Computed values

Q: What does RPBE//r2SCAN+rVV10 give for Ir(111) + 11.8 O/nm² (adsorbed on the bare surface) (surface unit cell of 0.76 nm²) (remark: a rebuilt layer, which a real surface needn't reach; r2SCAN+rVV10 missed its lab check on level shifts)?
A: The electron work function is 6.08 eV and the Φ(modified) − Φ(unmodified) is 0.72 eV.

Q: What does r2SCAN+rVV10 give for Ru(0001) + 11.9 I/nm² (adsorbed on the bare surface) (surface unit cell of 0.76 nm²) (remark: a rebuilt layer, which a real surface needn't reach; this method missed its lab check on level shifts)?
A: The electron work function is 5.73 eV and the Φ(modified) − Φ(unmodified) is 0.65 eV.

Task: estimate the r²SCAN result for a free-standing 0.9 nm thick (100) film of HfN [Fm-3m] (4 atomic layers) (remark: this method missed its lab check on elements' work functions).
Answer: Φ 2.19 eV

Task: estimate the rev-vdW-DF2//r2SCAN+rVV10 result for Nb(110) + 3.3 N/nm² (adsorbed on the bare surface) (surface unit cell of 0.92 nm²) (remark: r2SCAN+rVV10 missed its lab check on level shifts).
Answer: electron work function 4.48 eV and Φ(modified) − Φ(unmodified) -0.24 eV

Q: What does r²SCAN give for an isolated [110] nanowire with a diameter of 1.84 nm, made of cubic N1 Ti1 [No. 225] (modeled as a periodic Ti₄₂N₄₂ cell of 84 atoms) (remark: this method missed its lab check on elements' work functions; magnetic here, unlike the bulk, perhaps spuriously)?
A: The Φ is 4.11 eV.

Q: What does PBEsol on rescaled r2SCAN geometries give for an isolated [0001] nanowire with a diameter of 1.24 nm, made of hexagonal Pd2 Si1 [No. 189] (modeled as a periodic Pd₂₀Si₁₀ cell of 30 atoms) (remark: this method missed its lab check on elements' work functions)?
A: The Φ is 4.65 eV.

Q: What does rev-vdW-DF2//r2SCAN+rVV10 give for Au(100) + 8.9 F/nm² (adsorbed on the bare surface) (surface unit cell of 1.34 nm²) (remark: a rebuilt layer, which a real surface needn't reach; r2SCAN+rVV10 missed its lab check on level shifts)?
A: The electron work function is 6.82 eV and the Φ(modified) − Φ(unmodified) is 1.51 eV.

Q: What does RPBE on rescaled r2SCAN geometries give for a freestanding 1.77-nm-thick (111)-oriented thin film of cubic Co1 Si1 [No. 198] (28 atomic planes, top and bottom surfaces differ, upper one terminated by Co and cut 0.71 Å above the nearest underlying Si plane) (remark: this method missed its lab check on elements' work functions)?
A: The average work function of the top and bottom surfaces is 4.70 eV.

Q: What does r2SCAN+rVV10 give for Rh(100) + 3.5 N/nm² (adsorbed on the bare surface) (surface unit cell of 1.15 nm²) (remark: its electronic state is in doubt; this method missed its lab check on level shifts)?
A: The electron work function is 5.38 eV and the Φ(modified) − Φ(unmodified) is 0.17 eV.